Calculated properties

TiIrZnAl (F-43m) | Hartree-Fock | calculated E<sub>g</sub>^dir 6.280 eV